We ran HSEsol on ordered Hf0.5Ti0.5GeO4 (Immm, No. 71) (remark: doubtful: it includes the strain energy of another functional's geometry) and found that its formation energy referenced to the Cmmm phases of TiGeO4 and HfGeO4 is 7.050 meV per atom.